Simulation summary

Within DFT (PBE), L12 ScPd3 [Pm-3m] (remark: doubtful) is found to have a N(E) within ~0.4 eV of EF of 0.535 states/eV per atom.

A neutral Ta vacancy in TiNb2TaC4 [P2/m] (32-atom cell) was studied in DFT (PBEsol), where its N(E) within ~0.4 eV of EF equals 0.288 states/eV per atom.

Within DFT (PBEsol), AlCo3 [Pm-3m] is found to have a N(E) within ~0.4 eV of EF of 1.478 states/eV per atom, a spin polarization near the Fermi level of -66.58 %, a GH of 52.50 GPa, a Young's modulus (Voigt–Reuss–Hill average) of 145.4 GPa, a largest local spin magnetic moment μ_spin of 1.308 μB and an enthalpy of mixing ΔH_mix with respect to pure Fm-3m aluminum and Fm-3m cobalt of -188.3 meV/atom.

SbInSe2Te [Cm] was studied in r2SCAN+rVV10 (remark: doubtful), where its N(E) within ~0.4 eV of EF equals 0.191 states/eV per atom.

Within DFT (PBEsol), a titanium substitutional on vanadium (5-fold site) in trigonal AlVC₂ [P3m1] (at a (0001) biaxial strain of +2% (ordered structure's axes), site fraction 1/8) is found to have a N(E) within ~0.4 eV of EF of 0.321 states/eV per atom.

Within DFT (PBE), a nitrogen substitutional on carbon (site 3 of 3) in orthorhombic NbTi₃C₄ [Pmmm] (1 of 16 replaced) is found to have a N(E) within ~0.4 eV of EF of 0.272 states/eV per atom.

A neutral tantalum-site vacancy in cubic TaWMo₂ [Fm-3m] (supercell of 32 atoms) was studied in DFT (PBEsol), where its N(E) within ~0.4 eV of EF equals 0.637 states/eV per atom.

Within DFT (PBE), a neutral oxygen-site vacancy (site 3 of 4) in trigonal CdCu₃O₄ [P3m1] (supercell of 32 atoms) is found to have a N(E) within ~0.4 eV of EF of 0.819 states/eV per atom.

cubic LuIn₃ [Pm-3m] was studied in DFT-LDA (remark: doubtful), where its N(E) within ~0.4 eV of EF equals 0.364 states/eV per atom.

Within DFT (PBEsol), a tin substitutional on antimony in rhombohedral ordered In₀.₅Ga₀.₅As₀.₅Sb₀.₅ [R3m] (1 of 7 replaced) is found to have a N(E) within ~0.4 eV of EF of 0.177 states/eV per atom.

Within DFT (PBE), orthorhombic TiNbN₂ [Pmm2] is found to have a N(E) within ~0.4 eV of EF of 0.574 states/eV per atom.

Within DFT-LDA, rock-salt nickel oxide (remark: doubtful) is found to have a N(E) within ~0.4 eV of EF of 1.059 states/eV per atom.

Within DFT (PBE), a neutral ruthenium antisite on the niobium site in rhombohedral TiNbRu₄Al₂ [R-3m] (supercell of 32 atoms) (remark: doubtful) is found to have a N(E) within ~0.4 eV of EF of 0.569 states/eV per atom.

A carbon substitutional on nitrogen in B1 zirconium nitride (1 of 16 replaced) was studied in DFT-LDA, where its N(E) within ~0.4 eV of EF equals 0.315 states/eV per atom.

Within RPBE, trigonal GeSi₃C₃Sn [P3m1] is found to have a N(E) within ~0.4 eV of EF of 0.124 states/eV per atom.

Cu3Mg2CdP4 [P-42m] was studied in DFT-LDA, where its N(E) within ~0.4 eV of EF equals 0.441 states/eV per atom.

A vanadium substitutional on tantalum (site 1 of 5) in monoclinic Ta₅NbC₃ [Cm] (5% V-doped) was studied in DFT-LDA, where its N(E) within ~0.4 eV of EF equals 0.350 states/eV per atom.

Within r2SCAN meta-GGA, a nitrogen substitutional on hydrogen in cubic actinium dihydride [Fm-3m] (1 of 32 replaced) is found to have a N(E) within ~0.4 eV of EF of 0.279 states/eV per atom.

N substituting for S (site 1 of 4) in TaNb3S4Se4 [P3m1] (8.33% N) was studied in GFN1-xTB (tight binding), where its N(E) within ~0.4 eV of EF equals 0.961 states/eV per atom.

A copper substitutional on platinum (site 2 of 2) in orthorhombic CoPt₂NiAl₄ [Amm2] (+1.5% biaxial strain in the (001) plane (indexed on the ordered cell), 25% Cu doping) was studied in DFT (PBEsol), where its N(E) within ~0.4 eV of EF equals 0.453 states/eV per atom, its spin polarization near the Fermi level equals -2.67 %, its net magnetic moment of the simulation cell (spin only) equals 0.595 μB and its largest local spin magnetic moment μ_spin equals 0.267 μB.

As substituting for Se in PdSe2 [Pa-3] (1 in 16) was studied in rSCAN, where its N(E) within ~0.4 eV of EF equals 0.527 states/eV per atom.

As substituting for S (next to 3 Mo) in TiMoS2Se2 [P3m1] (1 in 8) was studied in DFT-LDA, where its N(E) within ~0.4 eV of EF equals 0.443 states/eV per atom.

Within DFT (PBEsol), an oxygen substitutional on nitrogen in tetragonal Zr₃CN₂ [I4/mmm] (25% O-doped) is found to have a N(E) within ~0.4 eV of EF of 0.279 states/eV per atom.

A neutral Mo vacancy (site 2 of 2) in delta-MoN [P63mc] (32-atom cell) was studied in DFT (PBE), where its N(E) within ~0.4 eV of EF equals 0.448 states/eV per atom.

Within DFT (PBEsol), Fe substituting for Co in CoTe [P63/mmc] (6.25% Fe) (remark: doubtful: the average over energy may be far from the value at the Fermi level itself, and can even change the other way) is found to have a N(E) within ~0.4 eV of EF of 0.860 states/eV per atom.

Within DFT (PBEsol), a neutral aluminum antisite on the ruthenium site in tetragonal Ru₂Al₃ [I4/mmm] (supercell of 25 atoms) is found to have a N(E) within ~0.4 eV of EF of 0.313 states/eV per atom.

Within DFT (PBEsol), eta2-AlCu is found to have a N(E) within ~0.4 eV of EF of 0.197 states/eV per atom.

Within r2SCAN meta-GGA, a neutral oxygen interstitial defect in orthorhombic PtPdGe₂ [Pmn2₁] (supercell of 32 atoms) is found to have a N(E) within ~0.4 eV of EF of 0.270 states/eV per atom.

Within DFT (PBE), a silver substitutional on copper in infinite-layer CaCuO₂ (25% Ag-doped) is found to have a N(E) within ~0.4 eV of EF of 0.179 states/eV per atom.

tetragonal ordered Sc₃In₀.₅Al₀.₅C [P4/mmm] was studied in DFT (PBE) (remark: doubtful: the average over energy may be far from the value at the Fermi level itself, and can even change the other way), where its N(E) within ~0.4 eV of EF equals 0.329 states/eV per atom.

Within r2SCAN+SOC, a neutral hydrogen interstitial defect in monoclinic ordered Hf₀.₄Zr₀.₆N [C2/m] (supercell of 30 atoms) is found to have a N(E) within ~0.4 eV of EF of 0.296 states/eV per atom.

Within TPSS, Si substituting for N in rock-salt InN [Fm-3m] (25% Si) (remark: doubtful: this method may have relaxed the cell to another structure than the given one) is found to have a N(E) within ~0.4 eV of EF of 0.397 states/eV per atom.